DFT results

## zinc blende AlN (110) surface, 4.6 Å film
DFT-r2SCAN results
ionization potential: 5.32 eV
experiment: AlN (P63mc): ionisation energy 9.5 eV (air-exposed epitaxial film, unchanged after sputter and anneal, synchrotron ARUPS)

## Ca2Bi (001) surface (space group I4/mmm), 8.5 Å film
DFT-PBE results
ionization potential: 2.94 eV

## tetradymite (Bi2Te2S) (space group R-3m), sheet, 2 layers
r2SCAN+D3(BJ) results
ionization potential: 5.41 eV

## BaTe3 (100) surface (space group P-42_1m), 11.9 Å film
DFT-PBEsol results
ionization potential: 4.95 eV

## α-quartz GeO2 (0001) surface (space group P3_221), 5.7 Å film
PBE0@PBE results
ionization potential: 9.88 eV

## alumotantite (AlTaO4), (010)-oriented surface, 11.3 Å film
DFT-PBEsol results
ionization potential: 7.12 eV

## WSSe (space group Cm), sheet, 1 layer
DFT (LDA) results
ionization potential: 5.69 eV

## Ge2SbScSe5 (space group P3m1), freestanding sheet, 1 layer
r2SCAN+rVV10 results
remark: doubtful
ionization potential: 5.00 eV

## MgI2O6 (space group P3), sheet, 1 layer
DFT (LDA) results
remark: doubtful
ionization potential: 9.14 eV

## BiSbSeTe2 (space group R3m), freestanding sheet, 1 layer
PBEsol+D3 results
remark: doubtful
ionization potential: 5.23 eV

## SnGe (space group F-43m), (110) surface, 8.6 Å film, hydrogen-capped
DFT-r2SCAN results
ionization potential: 4.63 eV

## InN (10-10) surface, 12.4 Å film
DFT-PBE results
ionization potential: 5.14 eV